Calculated properties

[rev-vdW-DF2] Cl in place of one Al atom 2.1 Å below the Al/Ru-terminated RuAl(110) surface: height of Cl above the clean surface's top atoms = -1.74 Å, displacement of Cl from the lattice site = 0.44 Å, distance from Cl to the nearest Ru = 2.30 Å, distance from Cl to the nearest Al = 2.78 Å, Bader charge of Cl = -0.45 e, largest displacement of a host atom = 0.23 Å
[rev-vdW-DF2] Cl in place of one Ru atom 3.0 Å below the Ru(10-10) surface: height of Cl above the clean surface's top atoms = -3.51 Å, displacement of Cl from the lattice site = 0.51 Å, distance from Cl to the nearest Ru = 2.37 Å, Bader charge of Cl = -0.43 e, largest displacement of a host atom = 0.08 Å
[rev-vdW-DF2] Cl in place of one Si atom in the top plane of the Si/Ti-terminated C54-TiSi2(131) surface, axes a < b < c, Cl relaxes off the site: height of Cl above the clean surface's top atoms = 1.51 Å, displacement of Cl from the lattice site = 2.17 Å, distance from Cl to the nearest Ti = 2.41 Å, Bader charge of Cl = -0.67 e, largest displacement of a host atom = 0.14 Å